Simulation summary

Within PBEsol ΔSCF on r²SCAN+rVV10 geometries, a surface O atom (bonded to 3 Al, and to Zn of the adsorbate; 0.1 Å below the adsorbate-free surface's top heavy atom; one of 2 alike) beside reacted ZnMe2 (split into CH3Zn (on O) and CH3 (on Al)) on bare α-Al2O3(0001) (coverage 0.73 per nm²) (remark: its lab check passed, but had no case like this; other products may be lower) is found to have an O 1s BE (vs. E$_{vac}$ of the adsorbate-free surface, one-point calibration to experiment) of 535.56 eV and a ΔBE(O 1s) vs. the substrate peak of 0.10 eV. gaseous Se(SiMe3)2 (name: bis(trimethylsilyl)selenium) was studied in ωB97M-V//ωB97X-D3(BJ), where its cation relaxation energy (E$_{relaxed}$ − E$_{neutral}$ geometry) equals -0.39 eV. The reaction MoOF4 → MoOF3* + F* at a full inhibitor layer of butanethiol (bound by BuSH → C4H9S* + ½ H2; 5.9 per nm²), less one molecule per cell, on bare Mo(110) surface (1.54 nm² of surface per supercell) was studied in optB88-vdW//r²SCAN+rVV10 (remark: not checked against measurements; the inhibitors move aside, over an unknown barrier), where its energy change of reaction from isolated reactants to adsorbed products equals -2.50 eV. Within r2SCAN meta-GGA, N bound to the Al vacancy in PtAl$_2$ (platinum dialuminide) (Fm$\bar{3}$m, no. 225) (N coordinated by 4 Al, one Pt displaced from its lattice site onto the Al sublattice, vacancy formation energy included, N from NH$_3$ releasing H$_2$, elemental Al reference) (remark: not checked against measurements) is found to have a solution energy without ZPE correction of 3.69 eV and a zero-point-corrected energy of solution ΔE$_{sol}$ of 3.26 eV. Within rev-vdW-DF2, the reaction Ta((CH3)3CN)(N(CH3)2)3* + H* → Ta((CH3)3CN)(N(CH3)2)2* + HN(CH3)2* on Al-terminated Al3Ta(110) is found to have a d$_{TS}$(Ta-N), breaking bond of 3.77 angstrom, a N···H distance in the TS geometry (bond making) of 1.53 angstrom, an imaginary frequency of the transition state (magnitude, rigid slab) of 1072 cm⁻¹ and a ZPE correction to the forward barrier of -0.11 eV. pseudomorphic zinc on silver (100) was studied in DFT (PBEsol) (remark: the same calculation in r2SCAN+rVV10 missed its lab check on wetting), where its formation energy per atom of monolayer 1 relative to the unstrained bulk metal (negative = wetting) equals 0.00 eV, its differential formation energy per atom of monolayer 2 (reference: unstrained bulk metal) equals -0.03 eV, its differential formation energy per atom of monolayer 3 (reference: unstrained bulk metal) equals 0.04 eV, its excess surface energy of the monolayer-covered substrate over the bare substrate, bulk-metal reference equals -0.01 J/m^2, its per-atom atomization energy of the first adsorbed monolayer, to free atoms and the bare substrate equals 1.59 eV and its energy per atom to bury the first monolayer beneath the top substrate layer equals -0.18 eV. the asymmetric 43.2° grain boundary (5 -8 4)/(-10 -2 1) (Σ35) in CsCl-type IrAl was studied in r2SCAN meta-GGA (remark: not checked against measurements), where its grain-boundary energy γ$_{GB}$ equals 1.61 J/m^2. Mo substituted at the Zr position in non-crystalline ZrB$_2$ (averaged over the different sites) was studied in PBEsol on r²SCAN geometries (remark: not checked against measurements; a learned potential made the glass; sites were chosen for an easy hop of the host's atom), where its binding energy to a neighboring Zr vacancy (positive = attractive) equals 0.03 eV. a N vacancy at the 180° domain wall on (21$\bar{3}$0) in wurtzite AlN (IDB* with kinks every 2½ cells, wall stepping by motion of these kinks, +2% biaxial strain perpendicular to the polar axis, charge state +1, one defect per 82 Å² of wall area) was studied in r²SCAN on r²SCAN+rVV10 geometries (remark: not checked against measurements; uncorrected for its images' field, which can attract the wall), where its easier-direction activation barrier for a domain-wall step across the defect equals 0.538 eV, its activation energy of the single wall step that crosses the defect, taken in the harder direction equals 0.539 eV, its overall barrier to wall passage through the defect, lower-barrier direction equals 1.029 eV and its overall migration barrier of the domain wall past the defect in the harder direction equals 1.060 eV. Al(N(CH3)2)3* + RuCl2(CO)3* → Al(N(CH3)2)3Cl* + RuCl(CO)3* on the Al-terminated RuAl(100) surface was studied in optB88-vdW//rev-vdW-DF2 (remark: this method puts whole depositions too far uphill), where its energy of reaction with all species adsorbed separately equals -0.79 eV. the aqueous conversion of [In(C2H6O7P2)(OH)(H2O)3] (octahedral, singlet, ligand bound by 2 phosphoryl O, protonated at alcohol O and phosphoryl O ×2) to [In(C2H5O7P2)(H2O)4] (pentagonal bipyramidal, singlet, ligand bound by 3 phosphoryl O, protonated at alcohol O and phosphoryl O) (balanced by liquid water; ligand, in any protonation state: 1-hydroxyethane-1,1-diphosphonate) was studied in r²SCAN-D4/SMD//B3LYP-D4 with no outer waters (remark: not checked against measurements), where its Gibbs energy change under standard-state conditions at 25 °C equals 22.1 kJ/mol. A C atom (bonded to O and Ru) of intact adsorbed tricarbonyl(1,3-cyclohexadiene)ruthenium on pristine Cu(111) (surface coverage 1.14 nm⁻²) was studied in RPBE ΔSCF on r²SCAN+rVV10 geometries (remark: its lab check passed, but had no case like this; at best metastable, as a reacted form is lower), where its binding energy of the C 1s photoemission line (zero at the Fermi level, calibrated using one measured line) equals 286.48 eV. Within r2SCAN meta-GGA, SiC (P63mc) (4H polytype, in tension along [0001], other stresses relaxed) is found to have a lateral strain ε$_{lat}$ parallel to [2$\bar{1}$$\bar{1}$0] at 1% axial extension of -0.1 %, a lateral strain ε$_{lat}$ parallel to [2$\bar{1}$$\bar{1}$0] at 2.5% axial extension of -0.2 %, a lateral strain ε$_{lat}$ parallel to [2$\bar{1}$$\bar{1}$0] at 5% axial extension of -0.3 %, a lateral strain ε$_{lat}$ parallel to [2$\bar{1}$$\bar{1}$0] at 7.5% axial extension of -0.4 %, a lateral strain ε$_{lat}$ parallel to [2$\bar{1}$$\bar{1}$0] at 10% axial extension of -0.4 % and a lateral strain ε$_{lat}$ parallel to [2$\bar{1}$$\bar{1}$0] at 12.5% axial extension of -0.4 %. V$_{Al}$ in Cu$_2$Al$_3$ (P$\bar{3}$m1, no. 164) (site symmetry 3m., multiplicity 2) was studied in PBEsol + dilute-defect thermodynamics with r²SCAN vibrations (remark: the same calculation in r2SCAN missed its lab check on diffusion in compounds), where its log₁₀ of the thermal-equilibrium defect concentration per lattice site at 400 °C at exact stoichiometry equals -6.4, its base-10 logarithm of the equilibrium number of defects per lattice site at 400 °C in off-stoichiometric material with 0.2 at.% excess aluminum equals -6.4 and its base-10 logarithm of the equilibrium number of defects per lattice site at 400 °C in off-stoichiometric material with 0.2 at.% excess copper equals -6.4. Within ωB97M-V//ωB97X-D3(BJ), the gas-phase DI channel e⁻ + GeCl$_2$(OH$_2$) → 2e⁻ + GeCl(OH$_2$)⁺ + Cl (remark: not checked against measurements) is found to have an E$_{th}$ (thermochemical, 0 K) of 10.57 eV. Within r2SCAN meta-GGA, an O atom (bonded to 2 In and 1 Ga; 3.93 Å from the defect) at interstitial H (charge +1; as a hydroxyl; nearest metals In at 2.6 Å, In at 2.7 Å, In at 2.7 Å, Zn at 2.7 Å and Zn at 3.6 Å) in amorphous InGaZnO4 of low density (5.24 g/cm³) (remark: such values missed their lab check; a learned potential made the glass) is found to have a C_Q(¹⁷O) of 4.34 MHz and an asymmetry parameter η of the electric field gradient tensor of 0.83.